We ran r2SCAN on tetragonal In2GaTe3(110) (space group #139) (6.1 Å film) and found that its surface energy γ is 0.14 J/m2.
When monoclinic Ti2Ta2C3(001) (space group #12) (15.5 Å film) is calculated with PET-OMAD-S (machine-learned potential), the surface energy γ is 2.21 J/m2.
We ran optB88-vdW on the (100) surface of Sr2ZnPAs (space group Cmc21) (6.3 Å film) (remark: doubtful: it includes the strain energy of another functional's geometry) and found that its surface energy γ is 1.04 J/m2.
We ran r2SCAN on the (11-20) surface of CdS (space group R3m) (10.3 Å film) and found that its surface energy γ is 0.45 J/m2.
When orthorhombic TaRh2(100) (space group #65) (5.8 Å film) is calculated with r2SCAN, the surface energy γ is 2.79 J/m2.
We ran PBEsol on tetragonal TaIr2(001) (space group #141) (12.0 Å film) and found that its surface energy γ is 3.36 J/m2.
We ran EAM (force field) on orthorhombic CoPt2Cu4(010) (space group #71) (5.4 Å film) and found that its surface energy γ is 2.17 J/m2.
We ran MACE-MPA-0 (machine-learned potential) on tetragonal Sc3PtNi2(101) (space group #123) (12.0 Å film) and found that its surface energy γ is 1.51 J/m2.
We ran PET-OMat-S (machine-learned potential) on orthorhombic YHfNi2Al4(010) (space group #38) (6.1 Å film) and found that its surface energy γ is 1.62 J/m2.
When the (010) surface of Y6CSe5 (space group C2/m) (5.9 Å film) is calculated with HSE06 (remark: doubtful: it includes the strain energy of another functional's geometry), the surface energy γ is 0.84 J/m2.
When tetragonal NbIr8(110) (space group #139) (11.6 Å film) is calculated with PBEsol, the surface energy γ is 3.18 J/m2.
When zincblende boron phosphide(110) (space group #216) (14.4 Å film) is calculated with r2SCAN, the surface energy γ is 2.10 J/m2.
When triclinic InSb2Se(010) (space group #2) (7.0 Å film) is calculated with MS-PBEl (remark: doubtful: it includes the strain energy of another functional's geometry), the surface energy γ is 0.01 J/m2.
When the (100) surface of stannite Cu2HgGeS4 (space group I-42m) (13.6 Å film) is calculated with HSE06 (remark: doubtful: it includes the strain energy of another functional's geometry), the surface energy γ is 0.88 J/m2.
We ran HSE06 on the (010) surface of Pd13Si2 (space group P-1) (12.0 Å film) (remark: doubtful: it includes the strain energy of another functional's geometry) and found that its surface energy γ is 1.41 J/m2.
When the (001) surface of YCrO3 (space group Pnma) (10.4 Å film) is calculated with CHGNet 0.3.0 (machine-learned potential) (remark: not the ground state), the surface energy γ is 1.12 J/m2.
When hexagonal ordered Zr0.5Ti0.5B2(11-20) (space group #191) (6.2 Å film) is calculated with GAM (remark: doubtful: it includes the strain energy of another functional's geometry), the surface energy γ is 4.33 J/m2.
We ran r²SCAN+SOC on orthorhombic La3Pd(100) (space group #62) (10.8 Å film) and found that its surface energy γ is 0.90 J/m2.
We ran HSE06 on monoclinic Ti3Se4(010) (space group #12) (8.7 Å film) (remark: doubtful: it includes the strain energy of another functional's geometry) and found that its surface energy γ is 0.69 J/m2.
When the (10-10) surface of UHg2 (space group P6/mmm) (8.8 Å film) is calculated with WC (remark: doubtful: it includes the strain energy of another functional's geometry), the surface energy γ is 1.14 J/m2.
We ran r2SCAN on hexagonal CaYRh4Sn2(11-20) (space group #187) (4.4 Å film) and found that its surface energy γ is 1.30 J/m2.
When L21 MnCu2Al(110) (6.2 Å film) is calculated with HSE06 (remark: doubtful: it includes the strain energy of another functional's geometry), the surface energy γ is 1.38 J/m2.
When the (001) surface of Pd3AsSe (space group C2/m) (12.8 Å film) is calculated with r2SCAN, the surface energy γ is 0.51 J/m2.
When orthorhombic Hf5Ru6Sn(001) (space group #71) (6.8 Å film) is calculated with PBEsol, the surface energy γ is 2.74 J/m2.
We ran r²SCAN+rVV10 on the (11-20) surface of AuCoO2 (space group R-3m) (7.2 Å film) and found that its surface energy γ is 1.66 J/m2.
We ran MACE-MPA-0 (machine-learned potential) on the (11-20) surface of hcp Ni (space group P63/mmc) (4.9 Å film) and found that its surface energy γ is 2.61 J/m2. In the lab, Ni (Fm-3m) shows a mean surface energy of 2.28 J/m² (solid-vapor surface).
When tetragonal SrRuGe3(100) (space group #107) (13.3 Å film) is calculated with r2SCAN, the surface energy γ is 0.93 J/m2.
We ran r2SCAN on orthorhombic ZrGe3(001) (space group #63) (5.7 Å film) and found that its surface energy γ is 1.14 J/m2.
When tetragonal Cu4As(100) (space group #87) (8.7 Å film) is calculated with PBEsol, the surface energy γ is 1.26 J/m2.
We ran r²SCAN+D3(BJ)-ATM on the (110) surface of VMo (space group Fd-3m) (12.9 Å film) and found that its surface energy γ is 3.20 J/m2.
When tetragonal Hf2CrIn(110) (space group #123) (6.9 Å film) is calculated with r2SCAN (remark: doubtful: the cells may be in different spin or electronic states, so their differences needn't come from the stated change), the surface energy γ is 1.58 J/m2.
When the (001) surface of RhPt2Pd8 (space group C2/m) (5.9 Å film) is calculated with BLYP (remark: doubtful: it includes the strain energy of another functional's geometry), the surface energy γ is 1.31 J/m2.